r2SCAN meta-GGA gives an In atom (with a share of the trapped electrons; neighbours O at 2.06 and 2.15 Å; H at 1.89 Å; nearest metal In at 2.76 Å; 1.55 Å from the defect) at an O vacancy holding one H (charge -1; as H on metal; the missing O was bonded to 2 In and 2 Zn; nearest metals In at 1.5 Å, In at 2.1 Å, Zn at 2.5 Å, Zn at 2.6 Å and Ga at 3.9 Å) in underdense amorphous InGaZnO4 of density 5.24 g/cm³ (remark: not checked against measurements; a learned potential made the glass; metals trap two of the electrons, and in HSE06 such forms are almost never as stable as charge +1; without the cell's charged background, about 0.2 eV higher per unit of positive charge; with the core hole its sign may differ) an initial-state chemical shift of the In 1s binding energy from its mean in the defect-free film of 0.92 eV and an initial-state indium 1s core-electron binding energy minus that of the same atom without the defect of -0.20 eV.